Simulation summary

Task: estimate the r²SCAN ΔSCF result for a Ti atom (bonded to 5 N at 2.03 to 2.16 Å and 1 O at 2.19 Å; bonded to the added O; 2.1 Å into the electrode from the electrode's outer plane) at O on N's site (4.3 Å into the electrode from the electrode's outer plane) in a stack of TiN(001)/a-ZrO$_{2}$/TiN(001) (+5.2 O/nm²) (remark: atoms' shifts narrowly missed their lab check; one small model of the interface).
Answer: Fermi-level-referenced Ti 2p3/2 binding energy (calibrated with one measured line) 455.42 eV and ΔBE of Ti 2p (reference: mean line inside the electrode, defect absent) 0.34 eV

Task: estimate the PBEsol ΔSCF on r²SCAN+rVV10 geometries result for a surface Ti atom (bonded to 5 O, and to Cl of the adsorbate; 0.8 Å below the adsorbate-free surface's top heavy atom) beside reacted SiH2Cl2 (split into ClH2Si (on O and Ti) and Cl (on Ti)) on bare (101) surface of anatase TiO$_{2}$ (at a coverage of 0.86/nm²) (remark: its lab check passed, but had no case like this; its calibration, in a metal, may not carry over; other products may be lower; less sure for a transition metal in a compound).
Answer: Ti 2p3/2 binding energy (referenced to the vacuum level of the adsorbate-free surface, calibrated to one measured line) 462.88 eV